First-principles data

compound	space group	system	theory	remark	magnetization M [Bohr magnetons per atom]
Cr1 Cs2 H6 Mg1	P-3m1	-	LDA+SOC	-	0.20
Fe1 P1 Re1	Pnma	(010) surface plane, slab thickness = 5.6 Å	DFT (LDA)	-	0.30
Cu2 Ni7	P-62m	(10-10) surface plane, slab thickness = 11.7 Å	DFT-PBEsol	-	0.45
Cr1 In2 O8 Te1	Cmmm	-	MS0	-	0.17
Fe3 Mn1 Pd1 Pt1	Pmm2	(110) surface plane, slab thickness = 4.3 Å	vdW-DF	-	2.28
Mg4Ce2PtCu	Amm2	-	DFT-PBEsol	-	0.20
Cu1 Mn4 Ti5	P4/mmm	(110) surface plane, slab thickness = 6.3 Å	DFT-PBEsol	doubtful	0.39
Co4 Fe1 Ni4	I4/mmm	(001) surface plane, slab thickness = 5.2 Å	r2SCAN+rVV10	-	1.53
CrNiN2	I-42d	(110) surface, 9.1 Å film	DFT (LDA)	-	0.00
P1 Pu4 Sb3	Pm-3m	-	DFT-HSE06	-	2.50
F4 Ni1 Sr1	-	thin film exposing the (010) face, slab thickness of about 7 Å, indexed in the ordered cell, F atoms nearest the surface replaced with H	DFT-HSE06	-	0.33
Cr1 Nb1 Te5	P2_1/m	(010) surface plane, slab thickness = 9.3 Å	DFT-r2SCAN	-	0.37
Cr3Rh7	C2/m	(100) surface, 13.2 Å film	DFT-PBEsol	not the ground state	0.48
Mn2 S6 Ti1	C2/m	two-dimensional structure, 2L	DFT-r2SCAN	-	0.67
manganese (Mn)	Pm-3n	(110) surface plane, slab thickness = 8.5 Å	SOGGA	doubtful	0.94
As1 Fe3	P6_3/mmc	(0001) surface plane, slab thickness = 4.2 Å	r2SCAN+rVV10	-	2.22
Rb2NaMnH6	P-3m1	-	DFT-PBEsol	-	0.20
Cu12 W1 Zn2	C2/m	-	DFT-HSE06	-	0.12
Fe8 Si1	I4/mmm	(101) surface plane, slab thickness = 6.2 Å	DFT-r2SCAN	doubtful: this method may have relaxed the cell to another structure than the given one	2.46
GdGaO3	C2/m	-	ωB97X	-	1.40
Y2FeAl2Ga4	I4/mmm	-	DFT-PBEsol	-	0.16
Co3 Fe2	R-3m	(0001) surface plane, slab thickness = 12.1 Å	WC	-	2.09
Fe3 Ni6 Pd1	P2_1/m	(010) surface plane, slab thickness = 8.1 Å	DFT-PBEsol	-	1.27
Cr1 In1 O3	Pnma	(001) surface plane, slab thickness = 7.7 Å	r2SCAN+rVV10	not the ground state	0.60